* HfZrO4 (Pc), vacancy of Hf next to a vacancy of O, an ordered alloy, in its lowest form at each charge: DD-r²SCAN (remark: not checked against measurements) (−3/−2) triple acceptor level above the valence band 5.33 eV, pressure coefficient of the energy separation from the VBM up to the (-2/-3) level 8 meV/GPa, d(E_C − E_T)/dp, -2/-3 level 6 meV/GPa
* the gas-phase dissociative ionization e⁻ + SiH(NH2) → Si(NH2) + H⁺ + 2 e⁻: PBE0-D3(BJ)//ωB97X-D3(BJ) (remark: not checked against measurements) thermochemical threshold at 0 K 16.67 eV
* slab model of the orthorhombic Pca21 ZrO₂ (001) surface (free-standing, 6 cation layers), c as the polar axis, biaxial strain of +1.5%, OH⁻/H⁺ adsorbed on the positive/negative polar surfaces, 1 each per 27 Å²: r²SCAN on r²SCAN+rVV10 geometries (remark: not checked against measurements; sensitive to the arrangement of H) electron potential energy in vacuum outside the positive polar surface minus that outside the negative one 0.21 eV
* parallel bilayer of CdI2-type CaCl2 on InSe sliding from AbbA BcA to AbbA CaB stacking, registry given bottom first, anions in caps, strained to a shared lattice constant a: rev-vdW-DF2 (remark: not checked against measurements; sensitive to the choice of valence shells) interlayer binding energy (in AbbA CaB stacking) 12.08 meV/Å², sliding barrier (out of AbbA CaB stacking) 18.98 meV per unit cell, sliding barrier per area (out of AbbA CaB stacking) 1.338 meV/Å², sliding barrier (out of AbbA BcA stacking) 13.01 meV per unit cell, peak interlayer shear stress (out of AbbA CaB stacking) 285 MPa
* gaseous Zn(nPr), name: propylzinc: CCSD(T)//ωB97X-D3(BJ) (remark: not checked against measurements) vertical ionization energy 6.97 eV, adiabatic ionization energy 6.83 eV, EA (vertical) 0.74 eV, adiabatic electron affinity EA_ad 0.86 eV, anion vertical electron detachment energy (VEDE) 0.93 eV
* amorphous Ga₂O₃, Ga atom (bonded to 5 O; 3.98 Å from the defect) at interstitial H (charge -1; as a hydroxyl; nearest metals Ga at 2.4 Å, Ga at 2.7 Å, Ga at 2.8 Å, Ga at 2.9 Å and Ga at 3.1 Å): LAK on r²SCAN geometries (remark: such values missed their lab check; a learned potential made the glass; metals trap two of the electrons, and in HSE06 such forms are almost never as stable as charge +1) gallium-71 quadrupolar coupling C_Q 24.9 MHz
* wurtzite-structure AlN with 8.33% of its cation sites occupied by In, (0001) layer under equibiaxial strain of 0%, one Al₄₄In₄N₄₈ special quasi-random cell, domain-wall-free polarity inversion through the h-BN-like layered structure: r²SCAN+rVV10 V‡ per cation site 19.29 Å^3, c/a at the transition state 1.441, calculated band gap (at the transition state) 3.49 eV
* amorphous In-Ga-Zn oxide (In:Ga:Zn = 5:1:6), In atom (bonded to 5 O; 3.75 Å from the defect) at an O vacancy holding two H (charge +2; as one H on metal and a hydroxyl; the missing O was bonded to 1 In, 1 Ga and 1 Zn; nearest metals Zn at 1.7 Å, Ga at 2.0 Å, In at 2.8 Å, Zn at 3.3 Å and Zn at 3.3 Å): r²SCAN (remark: not checked against measurements; a learned potential made the glass; without the cell's charged background, about 0.2 eV higher per unit of positive charge; with the core hole its sign may differ) initial-state contribution to the In 1s binding energy shift from the average over In atoms in the defect-free film -0.07 eV, defect-induced initial-state shift in the In 1s binding energy of the same atom -0.10 eV
* vacancy left by removing one Al atom from the Al/Zr-terminated (111) surface of CrB-type ZrAl, non-reconstructed surface, lowest-γ termination: RPBE (remark: the same calculation in r2SCAN missed its lab check on pure metals' adatoms; uses lower magnetic states in which it wasn't relaxed; the path runs obliquely to this direction) migration barrier parallel to [101̄] 1.58 eV, diffusion activation energy Q = E_f + E_m along [101̄], stoichiometric crystal at 300 °C 2.30 eV, E_m⊥, migration barrier perpendicular to the [101̄] direction 1.58 eV, activation energy for diffusion perpendicular to [101̄] (formation + migration), stoichiometric crystal at 300 °C 2.30 eV
* Si-I, substitutional silver impurity (Ag_Si), most favourable atomic arrangement for each defect charge: HSE (remark: a charge isn't stable at this strain) ΔE_f (q = -2, E_F = E_VBM) at a hydrostatic volume change ΔV/V_0 = -1.5% 39 meV, formation energy relative to the unstrained crystal at -2% biaxial strain in the (001) plane, most stable orientation, defect charge -2, Fermi energy at the valence band edge -231 meV, formation energy relative to the unstrained crystal at +2% biaxial strain in the (001) plane, most stable orientation, defect charge -2, Fermi energy at the valence band edge -571 meV, change in defect formation energy at +1% strain under uniaxial stress along [110] for charge state -2, most favorable orientation, Fermi level at the VBM -133 meV
* attack of aqueous HF on native silicon oxide (modeled by the Si(OSiH₃)₂(SiH₃)-H cluster) with rupture of the Si–H bond, 3 additional explicit H₂O, etchant at 1 mol L⁻¹, associative reaction path: ωB97M-V/SMD//B3LYP-D4 (remark: this method missed its lab check) E_el(reactant complex) − E_el(separated reactants) -22.5 kJ/mol, ΔE_el(separated reactants → TS1, Si–F formation + 2 H transfers) -10.3 kJ/mol, electronic energy change on forming the intermediate adduct from the isolated reactants -14.8 kJ/mol, ΔE_el(TS2, Si–H cleavage + H transfer) vs. separated reactants 18.6 kJ/mol, electronic energy of the product complex relative to the isolated reactants -115.6 kJ/mol
* *SiClI → *SiI + *Cl on the Ni/Si-terminated NiSi(111) facet: harmonic transition-state theory on rev-vdW-DF2 (remark: this method missed its lab check on barriers; no saddle, as the path falls straight to the products; further bonds break past the saddle) log10 of the reverse rate constant in s⁻¹ at 300 °C, per site at unit coverages 4.1